Simulation summary

Crystal  Space group  Case  Method  Remark  Result  measured
tetragonal Al5Sc4Ba  #123  -  HSE06  -  density of states within about 0.4 eV of the Fermi level 0.440 states/eV per atom  -
tetragonal In6ScY  #123  -  LDA  -  density of states within about 0.4 eV of the Fermi level 0.441 states/eV per atom  -
tetragonal NiPtCa2N  #123  tin substituting for platinum (SnPt), sublattice concentration 1/6  PBEsol+DMFT  -  largest lasting moment of a d shell in the paramagnet 0.164 μB; largest instantaneous moment of a d shell 0.997 μB  -
ScCo  Pm-3m  Hf substituting for Sc, 1 in 16  HSE06  doubtful: the moment doesn't fit the electron count, so bands are partly filled on this k-mesh  calculated gap between filled and empty levels 0.000 eV; net spin moment of the cell 4.751 μB; largest spin moment on one atom 1.427 μB  -
tetragonal Al4CN2O  #121  neutral carbon-on-nitrogen antisite (CN), supercell size: 40 atoms  r2SCAN+D3(BJ)  -  net spin moment of the cell 1 μB; largest spin moment on one atom 0.331 μB  -
Sc2InN3  Pmmm  Zn substituting for In, 1 in 4  r²SCAN  -  substitution energy 1.12 eV  -
BaPtPdIn2  P4/nmm  (100) surface, 7.1 Å film  HSE06  -  calculated band gap 0.00 eV  -
hexagonal InSc4N3  #194  neutral native scandium interstitial (Sc_{i}), supercell size: 48 atoms  HSE06  -  density of states within about 0.4 eV of the Fermi level 0.240 states/eV per atom  -
tetragonal ZnFe8(110) surface  #139  11.9 Å slab  HISS  -  net moment 2.67 μB/atom  -
hexagonal Cu2Nb  #191  -  GGA-PBEsol  -  energy of formation -0.03 eV/atom  -
tetragonal Ru5NbTi4  #123  -  MACE-MPA-0 (machine-learned potential)  -  bulk modulus 222 GPa  -
orthorhombic HgAg2GeS2Se2  #42  -  r²SCAN  -  volume 24.8 Å³/atom  -
trigonal InSiO3  #162  -  MACE-MPA-0 (machine-learned potential)  -  energy of formation -2.04 eV/atom  -
zinc gallium oxide spinel  -  rhenium substituting for gallium (ReGa), doped with 6.25% rhenium  r²SCAN  doubtful  largest spin moment on one atom 1.323 μB  -
Pt4S3Se5  -  bismuth substituting for platinum (BiPt) (site 4 of 4) in a sheet, doped with 8.33% bismuth  vdW-DF2  doubtful  ionization energy 5.29 eV  -
rhombohedral silver aluminum disulfide  #166  copper substituting for silver (CuAg), doped with 7.69% copper  GW (G0W0 from r2SCAN)  -  calculated widest gap near the Fermi level 3.045 eV; calculated gap between filled and empty levels 3.045 eV  undoped AgAlS2 (chalcopyrite, I-42d): band gap = 3.13 eV
monoclinic Sn3Ge6Si  #8  aluminum substituting for germanium (AlGe) (site 2 of 6), sublattice concentration 1/18  HSE06  -  substitution energy 0.27 eV  -
post-perovskite magnesium metagermanate(110) surface  #63  10.8 Å slab  HISS+SOC  -  electron affinity 3.15 eV  -
monoclinic Bi2MnMgS4Cl2  #12  neutral sulfur vacancy (VS) (4-fold site), 30-atom simulation cell, with respect to the elemental phases  HSE06  not the ground state  defect formation energy 2.10 eV  -
rhombohedral Fe3MnHf2  #166  -  MACE-MPA-0 (machine-learned potential)  -  volume 14.3 Å³/atom  -
cubic GaRhVTi  #216  -  GGA-PBEsol  -  elastic Debye temperature 465.5 K  -
CaAg2Zn2  I4/mmm  -  r²SCAN  -  density of states within about 0.2 eV of the Fermi level 0.420 states/eV per atom  -
1T-tantalum(IV) sulfide  -  zirconium substituting for tantalum (ZrTa), doped with 25% zirconium  rev-vdW-DF2  -  density of states within about 0.4 eV of the Fermi level 0.445 states/eV per atom  -
tetragonal Ti4CSb2(001) surface  #139  21.0 Å slab  HSE06  -  work function 3.73 eV  -
trigonal In4PAsSb2(11-20) surface  #156  8.8 Å slab  HSE06  doubtful: it includes the strain energy of another functional's geometry  surface energy 0.35 J/m2  -
tetragonal Pt2CoFe  #139  neutral iron vacancy (VFe), 32-atom simulation cell, with respect to the elemental phases  r²SCAN  -  defect formation energy 2.19 eV  -
orthorhombic Ag4CaP2  #65  -  r²SCAN  -  energy of formation -0.35 eV/atom  -
chalcopyrite copper indium ditelluride  -  -  r2SCANh  -  calculated widest gap near the Fermi level 0.959 eV; calculated gap between filled and empty levels 0.959 eV  band gap = 0.97 eV (single crystal, 300 K, direct, n-type, In-annealed, optical absorption)
tetragonal CuZrSc4  #123  neutral scandium-on-zirconium antisite (ScZr), 24-atom simulation cell, with respect to the elemental phases  SevenNet-l3i5 (machine-learned potential)  -  defect formation energy 0.06 eV  -
monoclinic Al2MgBa2As4(010) surface  #12  6.1 Å slab  r²SCAN  doubtful: the cell's symmetry or starting geometry may have kept it from a lower structure  surface energy 0.91 J/m2  -
α-ruthenium triiodide  #148  nanosheet, 5-layer  optB88-vdW  -  calculated band gap 0.00 eV  -
orthorhombic FeTaGe(010) surface  #62  7.6 Å slab  r²SCAN  doubtful: it includes the strain energy of another functional's geometry  surface energy 1.94 J/m2  -